Calculated properties

compound, space group, system, method, remark, result
Au-Ag-Cu-In compound Au₂AgCuIn, R3m, "(112̄0) face, 7.4 Å film", HSE06, -, work function 4.21 eV
Co-Zn compound Co₃Zn, P6̄m2, "(112̄0) face, 3.8 Å film", r²SCAN+rVV10, doubtful: it includes the strain energy of another functional's geometry, surface energy 2.39 J/m²
Hg₃AsS₄Br, P6₃mc, "mercury-site bismuth (Bi_Hg), 1 in 12", PBEsol+D3(BJ), doubtful: it includes the strain energy of another functional's geometry, substitution energy 0.91 eV
V-Rh-Ga compound VRh₂Ga, I4/mmm, "(100) face, 3.9 Å film", PBEsol, -, surface energy 2.34 J/m²
La₅NS₄(110) surface, I4/mmm, 5.7 Å film, r2SCAN, -, mean distance to the nearest neighbour 2.722 Å; distance between the film's outermost nuclei 3.284 Å; shortest distance between two atoms 2.263 Å
MgCdZn₂TeSe₃, Pm, -, r2SCAN, -, hole mass (harmonic mean over directions) 0.371 m_e; energy of mixing from MgCdZn2Te4 and MgCdZn2Se4 in the R3m structure 37.88 meV/atom
CaMg4Pd2, P42/mnm, "(001) surface, 4.4 Å film", r2SCAN, doubtful, density of states within about 0.2 eV of the Fermi level 0.445 states/eV per atom
Sc₄Sb₃Se, Pmm2, "neutral selenium vacancy defect (v_Se), 32-atom cell", SOGGA, -, density of states within about 0.4 eV of the Fermi level 0.487 states/eV per atom
niobium indium gallium carbide Nb₄InGaC₂, P6̄m2, -, r2SCAN, -, density of states within about 0.4 eV of the Fermi level 0.402 states/eV per atom
hafnium niobium boride HfNb₂B₄, Immm, -, r2SCAN, -, lattice constant a 3.162 Å; lattice constant b 3.357 Å; lattice constant c 14.18 Å
Ge₃SeTe₂, P3m1, -, r2SCAN, -, lattice constant a 4.101 Å; lattice constant c 10.93 Å
Pb4SnS4Se, C2, "Al substituting for Sn, 1 in 5", optB88-vdW, "doubtful: the cells may differ in a second way, such as a distortion that only some of them made, so their differences needn't come from the stated change", substitution energy -0.55 eV
KHS, R3m, -, HISS, -, theoretical band gap 4.89 eV
W₃MoS₅Te₃, Pm, -, HSE06+D3(BJ), -, theoretical gap between filled and empty levels 0.279 eV
Ba-Rh-Cu compound BaRhCu₂, R3m, "(112̄0) face, 6.4 Å film", r2SCAN, -, work function 3.06 eV
W-Mo-Ir-Pt compound W₂Mo₂Ir₃Pt, Pmm2, "neutral iridium vacancy defect (v_Ir) (site 3 of 3), 32-atom cell, from the pure elements", r²SCAN+rVV10, -, formation energy 3.84 eV